Simulation summary

compound & system & method & remark & result \\
\hline
vacuum-separated ZrO$_2$ (210) slab containing 12 cation planes and constructed from the antipolar orthorhombic structure (space group Pbca) & indexed with a = 10.1 Å, b = 5.3 Å, c = 5.1 Å, no adsorbates & one-shot HSE06 on r²SCAN+rVV10 orbitals and geometries & not checked against measurements; the k-mesh can miss a band edge & electron affinity (from the bulk band edge, mean of both faces) 1.44 eV \\
isolated slab with 5 metal-atom layers built from bulk P21/c Hf$_{0.5}$Zr$_{0.5}$O$_2$ in the (-111) orientation & cations ordered in alternating Hf and Zr planes, 5 H$_2$O per surface, in-plane cell area 44 Å² & one-shot HSE06 on r²SCAN+rVV10 orbitals and geometries & not checked against measurements; some molecules are loosely bound and turn easily; sensitive to the arrangement of H; the k-mesh can miss a band edge & electron affinity (face with the lower vacuum level) 0.87 eV \\